According to DFT-HSE06, a C–N defect pair (C_Si–N_i) in diamond cubic silicon in Fd-3m, #227 (charge 0, spin 1/2, about C1 symmetry, nucleus: Si with 1 N at 1.73 Å, 1 C at 1.91 Å and 1 Si at 2.37 Å, with the most spin) (remark: the isotropic part lacks core polarization) has a Fermi-contact hyperfine coupling a for silicon-29 of -243 MHz and a silicon-29 dipolar hyperfine coupling constant (A∥ − A_iso)/2 of -48.5 MHz.